elemental rhodium (space group Fm-3m, #225), Ti randomly substituted for Rh, 5.8 per 100 lattice sites; GGA-PBEsol; minimum Ti–Ti nearest-neighbor distance 2.86 Å; shortest Ti–Rh distance 2.54 Å; minimum Rh–Rh nearest-neighbor distance 2.61 Å